DFT results

With DFT-PBE, we obtain for tetragonal BaHBr (P4/nmm) an enthalpy of formation of -1.45 eV/atom.
Calculations on orthorhombic MgNi$_{11}$ (Cmmm) with DFT-r2SCAN yield an enthalpy of formation of 0.00 eV/atom.
Calculations on rhombohedral Tl$_2$Pb$_7$S$_{10}$ (R3m) with DFT-r2SCAN yield an enthalpy of formation of -0.46 eV/atom.
Calculations on tetragonal Ce$_2$GdTh$_6$ (I4mm) with DFT-r2SCAN yield an enthalpy of formation of 0.03 eV/atom.
Calculations on hexagonal Ta$_{10}$Ir$_3$Si$_3$N$_2$ (P$\bar{6}$2m) with DFT-r2SCAN yield an enthalpy of formation of -0.73 eV/atom.
With r2SCAN+U, we obtain for Sr2TiVO6 (I4/mmm) an enthalpy of formation of -3.20 eV/atom.
With DFT-r2SCAN, we obtain for monoclinic Cs$_2$AgAs$_2$O$_7$ (Cm) an enthalpy of formation of -1.40 eV/atom.
With DFT-r2SCAN, we obtain for orthorhombic NiBeB (Pnma) an enthalpy of formation of -0.15 eV/atom.
Calculations on orthorhombic Cs$_3$Br$_2$Cl (Immm) with DFT-PBE yield an enthalpy of formation of -1.87 eV/atom.
With r2SCAN+U, we obtain for NiMnRh2O6 (R3) an enthalpy of formation of -1.31 eV/atom.
Calculations on cubic Cs$_2$NaTlF$_6$ (Fm$\bar{3}$m) with r2SCAN+rVV10 yield an enthalpy of formation of -2.75 eV/atom.
Calculations on orthorhombic Cs$_2$CrS$_2$ (Ibam) with r2SCAN+rVV10 yield an enthalpy of formation of -1.17 eV/atom.
With optB86b-vdW, we obtain for tetragonal BiZnO$_2$Br (P4mm) an enthalpy of formation of -1.30 eV/atom.
Calculations on tetragonal VNF (P4$_2$/m) with DFT-PBE yield an enthalpy of formation of -1.57 eV/atom.
Calculations on CsB2F7 (Cm) with DFT-HSE06 yield an enthalpy of formation of -3.10 eV/atom.
Calculations on triclinic NaFe$_2$F$_6$ (P1) with r2SCAN+U yield an enthalpy of formation of -2.68 eV/atom.